Q: What does r2SCAN give for rhombohedral MoSi4C5 (R3m, No. 160)?
A: The DOS within ~0.2 eV of EF is 0.128 states/eV per atom.

Task: estimate the r2SCAN result for MnCo7 (Fm-3m) (+0.5% biaxial strain in the (110) plane).
Answer: DOS within ~0.2 eV of EF 0.587 states/eV per atom, electron spin polarization in an energy window around EF -53.49 % and largest atomic spin magnetic moment 3.245 μB

Q: What does LDA give for Mn3Ir4Ga (Pmmm) (-2.4% biaxial strain in the (001) plane) (remark: doubtful)?
A: The DOS within ~0.2 eV of EF is 0.614 states/eV per atom, the electron spin polarization in an energy window around EF is 4.52 % and the largest atomic spin magnetic moment is 2.594 μB.

Q: What does HISS give for V4Co (Fmmm) (at 12 GPa)?
A: The DOS within ~0.2 eV of EF is 0.788 states/eV per atom.

Q: What does PBEsol give for rhombohedral intermetallic Sc4PtNi2Al (R-3m, No. 166) ((0001)-plane biaxial strain: -1.5%)?
A: The DOS within ~0.2 eV of EF is 0.698 states/eV per atom, the ΔE vs. the undeformed cell is 4.652 meV per atom and the mean in-plane stress σ∥ (positive = tensile) is -2.968 GPa.

Q: What does r2SCAN give for a 2D slab of Mo4Se3Te5?
A: The DOS within ~0.2 eV of EF is 0.205 states/eV per atom.

Task: estimate the PBEsol result for orthorhombic intermetallic Mo5Pd (Cmmm, No. 65).
Answer: DOS within ~0.2 eV of EF 0.924 states/eV per atom

Task: estimate the r2SCAN result for trigonal magnesium zinc molybdenum phosphide (MgZnMo2P4) (P-3m1, No. 164).
Answer: DOS within ~0.2 eV of EF 0.157 states/eV per atom

Q: What does rev-vdW-DF2 give for rhombohedral K2Ga2S3Se (R3m, No. 160)?
A: The DOS within ~0.2 eV of EF is 0.627 states/eV per atom.

Task: estimate the PBEsol result for hexagonal intermetallic Co7Pd2 (P-62m, No. 189).
Answer: DOS within ~0.2 eV of EF 0.943 states/eV per atom, electron spin polarization in an energy window around EF -67.20 %, shear modulus (VRH average) 56.73 GPa, Young's modulus E in the Hill approximation 156.6 GPa, C11 318.2 GPa and C12 213.8 GPa

Task: estimate the PBEsol result for Ba2RuPbS6 (P4/mmm) (at 3 GPa).
Answer: DOS within ~0.2 eV of EF 0.549 states/eV per atom and largest atomic spin magnetic moment 1.692 μB

Q: What does r2SCAN give for W2RuPd2Si4 (P3m1)?
A: The DOS within ~0.2 eV of EF is 0.367 states/eV per atom, the shear modulus (VRH average) is 50.59 GPa, the Young's modulus E in the Hill approximation is 138.2 GPa, the C11 is 250.4 GPa, the C12 is 150.8 GPa and the C13 is 125.0 GPa.

Task: estimate the PBEsol result for tetragonal manganese zinc nitride (Mn2Zn2N) (P4/mmm, No. 123).
Answer: DOS within ~0.2 eV of EF 0.632 states/eV per atom, electron spin polarization in an energy window around EF -32.34 %, largest atomic spin magnetic moment 3.378 μB, MAE (positive for easy axis) 0.072 meV per atom, magnetocrystalline anisotropy energy per unit volume (positive values favor an easy axis) 0.949 MJ/m³ and atomic orbital magnetic moment (most magnetic element) 0.023 μB

Task: estimate the PBEsol result for orthorhombic intermetallic Hf2Ti2In (Pmmm, No. 47).
Answer: DOS within ~0.2 eV of EF 1.200 states/eV per atom

Task: estimate the r2SCAN result for tetragonal intermetallic Ba5AuZn4 (P4/mmm, No. 123).
Answer: DOS within ~0.2 eV of EF 0.861 states/eV per atom

Q: What does r2SCAN give for rhombohedral yttrium phosphide (Y4P3) (R-3m, No. 166) (under 4 GPa)?
A: The DOS within ~0.2 eV of EF is 0.328 states/eV per atom.

Task: estimate the HSE06 result for tetragonal Sc4CSb2 (I4/mmm, No. 139).
Answer: DOS within ~0.2 eV of EF 0.731 states/eV per atom, shear modulus (VRH average) 46.30 GPa, Young's modulus E in the Hill approximation 117.7 GPa, C11 180.4 GPa, C12 27.49 GPa and C13 40.61 GPa

Q: What does PBEsol give for rhombohedral intermetallic FeCo3Pt3 (R3m, No. 160) (cell parameters taken from FeCo3Ni3) (remark: doubtful)?
A: The DOS within ~0.2 eV of EF is 1.159 states/eV per atom.

Task: estimate the r2SCAN result for trigonal intermetallic Y2Pt4CdGa (P-3m1, No. 164).
Answer: DOS within ~0.2 eV of EF 0.412 states/eV per atom

Task: estimate the HSE06 result for hexagonal aluminium phosphide (AlP) (P63/mmc, No. 194).
Answer: DOS within ~0.2 eV of EF 0.046 states/eV per atom

Q: What does TM give for trigonal intermetallic TiMo5 (P-3m1, No. 164)?
A: The DOS within ~0.2 eV of EF is 0.528 states/eV per atom.

Q: What does r2SCAN give for MAX-phase Zr2InN (strained +6.75% in shear between [0001] and [1-100])?
A: The DOS within ~0.2 eV of EF is 0.407 states/eV per atom, the ΔE vs. the undeformed cell is 22.61 meV per atom and the tangential stress is 5.949 GPa.

Task: estimate the PBEsol result for RuCu (Pm-3m).
Answer: DOS within ~0.2 eV of EF 1.280 states/eV per atom and mean Fermi speed 3.700 10⁵ m/s

Q: What does PBEsol give for orthorhombic intermetallic ScWRu (Imma, No. 74) (cell parameters taken from ScWFe)?
A: The DOS within ~0.2 eV of EF is 0.753 states/eV per atom.